According to r²SCAN, the (100) surface of Ga5PSb4 in Imm2 (4.2 Å film) has a surface energy of 0.5 J/m2. At the r2SCAN+rVV10 level, a (010)-oriented surface of orthorhombic Cr2B (5.5 Å thick layer) (remark: doubtful: it includes the strain energy of another functional's geometry) shows a surface energy of 4.1 J/m2. At the PET-OMAD-S (machine-learned potential) level, a (010)-oriented surface of monoclinic MgAg5Ga6 in C2/m (8.8 Å thick layer) shows a surface energy of 0.8 J/m2. At the r²SCAN level, a (10-11)-oriented surface of trigonal PtAu2 in P-3m1 (11.6 Å thick layer) shows a surface energy of 1.4 J/m2.